Crystal, Space group, System, Theory, Result
CsRbCd2Sb2, P4mm, -, PET-MAD-S 1.6 (machine-learned potential), Voigt–Reuss–Hill shear modulus 11.35 GPa; E_VRH 28.44 GPa; single-crystal elastic constant C11 41.31 GPa; single-crystal elastic constant C12 8.18 GPa; single-crystal elastic constant C13 11.76 GPa; single-crystal elastic constant C33 28.11 GPa
vacancy-ordered double perovskite cesium hexabromoplatinate, -, -, mBEEF, mean atomic volume 37.1 A^3/atom
ScHfAl4, F-43m, -, LAK, mean atomic volume 17.7 A^3/atom
Ca2MgN2, C2/m, -0.5% isotropic strain within the (001) plane, HSE06, mean atomic volume 17.4 A^3/atom
Pt3Zn2Al, Cmmm, -, r2SCAN, mass per unit volume 14.40 g/cm^3; nearest-neighbor distance averaged over all atoms 2.604 angstrom; lattice parameter a 4.460 angstrom; b lattice parameter 13.51 angstrom; c 2.845 angstrom; average nearest-neighbor distance at the 8-coordinate Pt site 2.657 angstrom
TiNbGaC, P63mc, -, r²SCAN+SOC, formation energy per atom -0.79 eV/atom
Ti3Sn, I4/mmm, -, HSE06, mean atomic volume 17.8 A^3/atom
SrCo2Ge2, Fmmm, -, HSEsol, calculated bandgap energy 0.00 eV